We ran r2SCAN on an O atom (bonded to 2 In and 1 Ga; 3.81 Å from the defect) at an O vacancy holding two H (charge +2; as one H on metal and a hydroxyl; the missing O was bonded to 2 In, 1 Ga and 1 Zn; nearest metals Ga at 1.7 Å, Zn at 2.0 Å, In at 2.6 Å, In at 2.9 Å and Ga at 3.1 Å) in amorphous InGaZnO4 of low density (5.53 g/cm³) (remark: such values missed their lab check; a learned potential made the glass) and found that its quadrupole coupling C_Q of ¹⁷O is 4.87 MHz and its field-gradient asymmetry η is 0.54.